DFT results

At the r²SCAN level, CaGa2Ir2 in I4/mmm shows a V_zz(Ir) of 24.0 ×10²¹ V/m² and an asymmetry parameter η of the Ir EFG tensor of 0.00.

According to r²SCAN+U, O4VW in Cmcm has an enthalpy of formation of -2.33 eV per atom.

At the r²SCAN level, L12 PbPt3 in Pm-3m shows a V_zz(Pt) of -17.4 ×10²¹ V/m² and an asymmetry parameter η of the Pt EFG tensor of 0.00.

According to HSE06, a Cu interstitial defect in a-La18.18O63.64Si18.18 (remark: this method missed its lab check; a learned potential made the glass) has a standard deviation over sites of the vertical charge transition level above the VBM, charge +2 to +1 of 0.36 eV, a standard deviation over sites of the vertical charge transition level above the VBM, charge 0 to +1 of 0.90 eV, a standard deviation over sites of the vertical charge transition level above the VBM, charge 0 to -1 of 0.59 eV and a standard deviation over sites of the vertical charge transition level above the VBM, charge -1 to 0 of 0.77 eV.